{"compound": "In5NP4", "space_group": "I-4", "system": "neutral N-on-P antisite, 30-atom cell", "method": "r2SCAN meta-GGA", "computed largest spacing between adjacent energy levels near the Fermi level [eV]": 0.241, "computed energy of the lowest unoccupied state relative to the highest occupied state [eV]": 0.241}
{"compound": "HgSTe3Zn3", "space_group": "No. 156", "system": "neutral antisite Hg on the S sublattice (Hg_S), 32-atom cell", "method": "HSE06 hybrid DFT", "computed energy of the lowest unoccupied state relative to the highest occupied state [eV]": 0.000}
{"compound": "CsNaCuP", "space_group": "P21/m", "system": "Si substituting for P, 1 in 8", "method": "DFT (PBEsol)", "substitutional energy [eV]": 2.04}
{"compound": "BaPdNiZn", "space_group": "R3m", "system": "Ca substituting for Ba, 1 in 8", "method": "DFT (PBEsol)", "near-Fermi-level density of states (DOS, window half-width ≈ 0.4 eV) [states/eV per atom]": 0.545}